Mg2ZrPt9 [P4/mmm], neutral Mg-on-Pt antisite (site 1 of 4), 24-atom cell, from the pure elements
functional: HSE06
remark: doubtful: it includes the strain energy of another functional's geometry
defect formation enthalpy ΔHf: 0.41 eV

Ac₂MnNiO₆ [C2/m], substitutional Ge on the Mn site (Ge(Mn)), substituted fraction x = 1/4
functional: DD-RSH-CAM
theoretical largest energy gap near the Fermi level: 2.833 eV
theoretical E_gap (HOMO-LUMO): 2.833 eV
net spin magnetic moment per cell: 17 μB
maximum local spin moment: 3.089 μB